Simulation summary

hexagonal La3Pt2RhSn3 in P-62m was studied in r²SCAN+SOC (remark: doubtful: it includes the strain energy of another functional's geometry), where its heat of formation equals -1.1 eV atom⁻¹.
Within rev-vdW-DF2, a sheet of InBr3 in C2/m (3 layers) is found to have a calculated smallest direct gap of 2.540 eV.
CaTiF6 in Fm-3m was studied in HISS, where its calculated band gap E_g equals 8.2 eV.
The neutral Ag vacancy (V_Ag) (12-fold site) in monoclinic Ag6Sn5 in C2/m (33-atom cell, Ag-rich) was studied in HSE06 hybrid DFT (remark: doubtful: it includes the strain energy of another functional's geometry), where its formation energy E_f equals 0.7 eV.
Within PET-OMat-S+D3(BJ) (machine-learned potential), the neutral In vacancy (V_In) (site 2 of 3) in monoclinic AlAs8Ga4In3 in Cm (32-atom cell, from the pure elements) is found to have a formation energy E_f of 2.8 eV.
A (110) slab of tetragonal Ir3Rh2 in I4/mmm (5.7 Å film) was studied in r²SCAN+SOC, where its electron work function equals 5.3 eV.
A (10-10) slab of rhombohedral AuV6 in R-3 (9.7 Å film) was studied in r2SCAN meta-GGA, where its mean nearest-neighbour (NN) spacing equals 2.459 Å, its vertical distance between the film's topmost and bottommost nuclei equals 8.752 Å and its separation of the closest pair of atoms equals 2.350 Å.
A (010) slab of monoclinic Ga3PdSn in P21/m (3.9 Å film) was studied in r²SCAN+SOC (remark: doubtful: it includes the strain energy of another functional's geometry), where its γ_surf equals 0.6 J m⁻².
Within AM05, a Mo-for-Fe substitution (Mo_Fe) in cubic FeIr3 in Pm-3m (25% Mo) is found to have a density of states N(E) averaged over approximately E_F ± 0.4 eV of 1.018 states/eV per atom, a spin polarization P close to the Fermi level of 9.75 %, a cell spin magnetic moment of 9.698 Bohr magnetons and a largest single-site spin moment (m_max) of 2.693 Bohr magnetons.
tetragonal CoFe4Zr5 in P4/mmm was studied in GGA-PBEsol, where its density of states N(E) averaged over approximately E_F ± 0.2 eV equals 0.676 states/eV per atom, its spin polarization P close to the Fermi level equals 33.04 % and its largest single-site spin moment (m_max) equals 0.530 Bohr magnetons.
VH4O2Cl2 in C2/m was studied in GGA-PBEsol (remark: not the ground state), where its largest single-site spin moment (m_max) equals 2.604 Bohr magnetons.
Within GGA-PBEsol, orthorhombic B6Cr5 in Cmmm is found to have a density of states N(E) averaged over approximately E_F ± 0.4 eV of 0.654 states/eV per atom.